DFT results

bare NiSi (010) substrate (Pnma axes, b < a, c), surface Ni atom (bonded to 6 Si, and to Ru of the adsorbate; 1.3 Å below the adsorbate-free surface's top heavy atom) beside intact adsorbed Ru(EtCp)2, 0.44 nm⁻² coverage by PBEsol ΔSCF on r2SCAN+rVV10 geometries (remark: its lab check passed, but had no case like this; the thin slab distorts; the surface is metastable, as it has a lower form; partly dissociated, with a bond stretched by over 18%; its calibration, in a metal, may not carry over) => Ni 2p3/2 core-level binding energy relative to EF (calibrated against one experimental peak) 853.33 eV